DFT results

| formula | symmetry | case | theory | volume [Å³ per atom] |
|---|---|---|---|---|
| AuGe4 | Ccce | ε_biax = +2.4% in the (010) plane | PET-MAD-S 1.6 (machine-learned potential) | 19.4 |